DFT results

With DFT-PBEsol, we obtain for substitutional nickel on the manganese site (site 1 of 2) in Mn3RuS6 [R-3] (1 of 9 replaced) (remark: not the ground state) a substitution energy of 1.10 eV.
Calculations on the (110) surface of Al2CO [I-42d] (6.2 Å film) with DFT-PBEsol yield an IP of 5.35 eV.
With DFT-PBEsol, we obtain for Cu2Co2NbTa [Cm] a near-Fermi-level density of states (DOS, window half-width ≈ 0.4 eV) of 1.217 states/eV per atom.
With DFT (LDA), we obtain for the (110) surface plane of AlCu2Ag [P4mm] (10.9 Å slab) a calculated band gap of 0.00 eV.
Calculations on a neutral monovacancy in hcp Cd (36-atom host supercell) with DFT (r2SCAN) yield a near-Fermi-level density of states (DOS, window half-width ≈ 0.4 eV) of 0.273 states/eV per atom.
Calculations on SnGaMn [I4/mmm] with hybrid DFT (HSE06) yield a total magnetic moment per atom of 1.15 μB/atom.
With DFT (r2SCAN), we obtain for substitutional arsenic on the germanium site (5-fold site) in Rh4ScLa2Ge3 [C222] (1 of 9 replaced) a lattice parameter a of 5.911 Å, a b of 5.911 Å, a c of 10.92 Å, an average of the 5 shortest interatomic distances from the doping site of 2.487 Å and a ΔV/V (per-atom volumes) of -0.156 %.
Calculations on the (11-20) surface of Sc4SnBiN2 [P-6m2] (8.3 Å film) with hybrid DFT (HSE06) yield a near-Fermi-level density of states (DOS, window half-width ≈ 0.2 eV) of 0.522 states/eV per atom.